Formula & Symmetry & System & Method & Result \\
\hline
monoclinic ZrSi2 & C2/c & - & r²SCAN & unit-cell parameter a 3.688 Å; cell length b 14.88 Å; lattice constant c 3.664 Å \\
trigonal Au4In3Sn3 & P3m1 & - & r²SCAN & unit-cell parameter a 4.530 Å; lattice constant c 13.30 Å \\
monoclinic BaAgBiTe3 & P21/m & selenium-for-tellurium substitution (6-fold site), 8.33% Se & HSE & unit-cell parameter a 9.397 Å; cell length b 4.543 Å; lattice constant c 9.975 Å; mean distance between the dopant and its 6 nearest neighbours 3.015 Å; ΔV_atom/V_atom -1.006 % \\
α-AgGaO2 & R-3m & aluminum-for-silver substitution, 1 in 7 & r²SCAN & unit-cell parameter a 2.983 Å; lattice constant c 18.58 Å; mean distance between the dopant and its 2 nearest neighbours 1.900 Å; ΔV_atom/V_atom -0.299 % \\